At the DFT-r2SCAN level, a Ga-on-Cd substitution (site 1 of 4) in triclinic Mg3Cd4Se2Te5 (space group P1, #1) (1 out of 8) shows an energy of substitution of 1.3 eV.